O4 Pb2 Th1 (space group No. 139) was studied in r2SCAN+rVV10, where its magnetic moment equals 0.0 μB/atom.
Fe1 Ni6 Si1 (space group No. 225) was studied in DFT (r2SCAN), where its magnetic moment equals 0.8 μB/atom.
Ca7 Cu8 Li1 O16 (space group No. 8) was studied in hybrid DFT (HSE06), where its magnetic moment equals 0.0 μB/atom.
ScNbSi2 (space group P21/m) was studied in DFT (r2SCAN), where its magnetic moment equals 0.0 μB/atom.